Calculated properties

Crystal, Space group, Case, Functional, Remark, Result
HgZn3Se2Te2, Pm, -, HSE06 hybrid DFT, -, computed lowest direct band-gap energy E_dir 0.965 eV
LaGe2TaO8, I-4, -, r²SCAN+D3(BJ)-ATM, -, atomic volume 11.2 A^3/atom
Tl4InP3S3, Pmm2, -, PET-OMat-S (machine-learned potential), -, bulk modulus B 27 GPa
Zr8Co3Ni, P422, -, PET-OMat-S (machine-learned potential), -, transverse acoustic velocity vT in polycrystalline form 1.486 km/s; θD^el 190.1 K
SrNi2Al9, P6/mmm, -, WC, -, average DOS within approximately ±0.4 eV of the Fermi level 0.349 states/eV per atom
Ti3WZn2, P4/mmm, -, r2SCAN meta-GGA, -, atomic volume 15.6 A^3/atom
AlB2N2P, I-4m2, -, GGA-PBEsol, -, hole effective mass mh* harmonically averaged over directions 0.369 m₀; shear modulus (VRH average) 166.2 GPa; VRH Young's modulus 397.3 GPa; C11 472.7 GPa; C12 33.53 GPa
ordered Zn0.5Hg0.5Te, P3m1, +3% biaxial strain parallel to (11-20), GGA-PBEsol, without LO-TO splitting, highest-frequency Γ mode without LO–TO splitting 169 1/cm
Sr2Ag2AsPO8, Amm2, -, HSE06 hybrid DFT, -, ρ_calc 5.012 g cm⁻³; nearest-neighbor distance averaged over all atoms 1.844 Å; a 7.207 Å; unit-cell edge length b 6.004 Å; c lattice constant 9.568 Å; average distance between As and its 4 nearest neighbours 1.687 Å
ordered Mg0.75Zn0.25Se, R-3m, -, HSE06 hybrid DFT, -, enthalpy of formation -1.18 eV per atom
BSiPN4, R3, -, r²SCAN+rVV10, doubtful: it includes the strain energy of another functional's geometry, enthalpy of formation -1.05 eV per atom
AgCuAl6, Fm-3m, -, HSE06 hybrid DFT, doubtful, average DOS within approximately ±0.2 eV of the Fermi level 0.333 states/eV per atom
Cs2MgI2Cl2, I4/mmm, -, GGA-PBEsol, -, "C44 3.06 GPa; highest Gamma-point phonon wavenumber of the calculated cell 222.9 1/cm; E_mix (ref. Cs2MgCl4 and Cs2MgI4, both I4/mmm) -11.81 meV per atom; isotropic Poisson ratio (VRH) 0.304; longitudinal sound velocity vl (polycrystalline) 2.540 km/s; transverse acoustic velocity vT in polycrystalline form 1.347 km/s"
CdHgMg4S6, P3m1, -, PET-OMat-S (machine-learned potential), -, frequency of the lowest Γ-point optical mode (negative values denote imaginary frequencies) 27.48 1/cm
MgLu3O, Pm-3m, +2% biaxial strain parallel to (111), GGA-PBEsol, -, atomic volume 20.7 A^3/atom
Au2AgCu, Immm, -, GGA-PBEsol, -, atomic volume 15.6 A^3/atom
ordered PtSe1.5S0.5, P2/m, -, optB88-vdW, doubtful: it includes the strain energy of another functional's geometry, "E_mix (ref. PtS2 and PtSe2, both R-3m) 4.531 meV per atom"
RbBeBr3, Cmc21, -, r²SCAN+D3(BJ), -, hole effective mass mh* harmonically averaged over directions 1.571 m₀
Ca3SbBr3, Pm-3m, -, PET-MAD-S 1.6 (machine-learned potential), -, atomic volume 32.4 A^3/atom
ScAsO4, P21/c, -, PET-OMAD-S (machine-learned potential), -, shear modulus (VRH average) 106.9 GPa; VRH Young's modulus 270.0 GPa; isotropic Poisson ratio (VRH) 0.262; longitudinal sound velocity vl (polycrystalline) 8.303 km/s; transverse acoustic velocity vT in polycrystalline form 4.713 km/s; θD^el 710.9 K
K2AuBr4, P4/mmm, -, optB88-vdW, -, C44 7.23 GPa; isotropic Poisson ratio (VRH) 0.273; longitudinal sound velocity vl (polycrystalline) 2.478 km/s; transverse acoustic velocity vT in polycrystalline form 1.385 km/s; θD^el 142.6 K
TiRuGe, P63/mmc, -, r2SCAN meta-GGA, -, "ρ_calc 8.473 g cm⁻³; nearest-neighbor distance averaged over all atoms 2.558 Å; a 4.342 Å; c lattice constant 5.318 Å; ⟨dNN⟩ (Ru site, 11-fold coordination) 2.715 Å"
Sn2Cd3STe4, R3m, -, HSE06 hybrid DFT, -, enthalpy of formation -0.38 eV per atom
CdInAlSe3Te, P1, +1.2% [100] uniaxial strain, PBEsol+D3(BJ), -, computed Eg 1.20 eV